First-principles data

r2SCAN + harmonic transition-state theory predicts that migration of the hydrogen interstitial in hexagonal NbB₂ in P6/mmm (tunneling neglected, direction not specified) (remark: not checked against measurements; the real crystal is probably full of vacancies, unlike this ideal one; most of the impurity would be trapped at vacancies, so a measured diffusivity would be lower) has a deuterium-to-hydrogen diffusivity ratio at 100 °C of 0.78, a deuterium-to-hydrogen diffusivity ratio at 400 °C of 0.76 and a deuterium-to-hydrogen diffusivity ratio at 800 °C of 0.73.